At the HSE06 level, P on Si's site with added H near the interface of SiO2 on the polar faces of 4H-SiC (0.8 Å into the 4H-SiC from interface 1, the Si face, (0001), of 4H-SiC against SiO2) (remark: one site in one model) shows a net spin moment, q = +1 of 1 μB and a peak single-atom spin from Hirshfeld population analysis, on C, in the +1 charge state of 0.65 μB.